Calculated properties

Within r2SCAN meta-GGA, monoclinic intermetallic La5Ni2(100) surface (C2/c) (spin-restricted) is found to have a work function φ of 2.56 eV.
Within r2SCAN meta-GGA, the (112) surface of orthorhombic MnCoB (manganese cobalt boride) (Pnma) is found to have a work function φ of 4.63 eV.